DFT results

| Compound | Space group | Method | Result |
|---|---|---|---|
| L12 TiNi₃ | - | DFT-LDA | DOS within ~0.2 eV of E_F 0.455 states/eV per atom; mean carrier speed at the Fermi energy 2.005 10⁵ m/s |
| Lu₂S₂Se | P3̄m1, #164 | PBE+D3(BJ) | directional harmonic mean hole mass ⟨1/m_h*⟩⁻¹ 1.190 m_e |